crystal; space group; case; theory; remark; result
bare monoclinic HfO2(-111); -; etch step SF4(g) → F (on 1 Hf) + SF3 (on 2 Hf and 1 O) (SF4 breaking its S-F bond), 1.31 nm² cell; r2SCAN+rVV10; "not checked against measurements; no saddle was found"; reaction barrier with respect to the path's starting point 0.00 eV
C(CH2CH3)CH2CH2CHCH ring adsorbed on Rh(211); -; -; rev-vdW-DF2; -; "net charge of the adsorbed species by Bader analysis -0.04 e; ΔΦ upon adsorption (1 adsorbate per 1.07 nm²) -0.98 eV; highest adsorbate normal-mode frequency (harmonic approximation) 3074 1/cm"
tungsten(III) chloride; R-3, No. 148; -; rev-vdW-DF2; "not checked against measurements; has imaginary modes; open d shells are described poorly without a U"; enthalpy of formation at 298 K from solid W and Cl2 gas at 1 bar (harmonic approximation) -0.936 eV/atom
clean tantalum (110) surface; -; ordered monolayer of the phosphonic acid C18H39O3P (R-PO(OH)2 → RPO3H* + ½ H2, R = octadecyl), surface density 3.72 molecules per nm², 2 in each cell; rev-vdW-DF2; "this kind of calculation missed its lab check; such tilts were far too large"; mean θ_tilt (tail axis to surface normal) 49.5 deg